r2SCAN+rVV10 gives SnTh2Cs2Te6 (C2/m) a computed smallest direct gap of 2.02 eV and a computed band gap with SOC of 1.81 eV. r2SCAN+U predicts that VCr3Na4O8 (R-3m) has a volume per atom of 10 Å³/atom. r2SCAN gives ThCr2Si2-type Ni2KSe2 a logarithmic derivative of the magnetic moment with respect to volume of 0.95 and a bulk modulus of 42.4 GPa. r2SCAN predicts that Ir5Ce2B4 (Fmmm) has a computed Eg of 0.0 eV. r2SCAN predicts that GaInIr (Pnma) has a computed band gap with SOC of 0.00 eV. r2SCAN predicts that Ru2HfSi (Fm-3m) has an elastic tensor component C11 of 448 GPa, an elastic tensor component C12 of 146 GPa and an elastic tensor component C44 of 106 GPa. r2SCAN+SOC gives RaPo (Fm-3m) a depth of the split-off band below the valence-band maximum of 2.51 eV, a magnitude of the valence-band spin splitting of 0.00 meV, a spin-splitting coefficient αVB of 0.00 eV Å, a conduction-electron spin splitting of 0.00 meV and a spin-splitting coefficient αCB of 0.00 eV Å. r2SCAN+rVV10 gives C16H14F6N4O6S2Te2 (P-1) an effective hole mass 9° away from the [110] direction of 2.1 m0 and an effective hole mass 20° away from the [1−10] direction of 6.7 m0.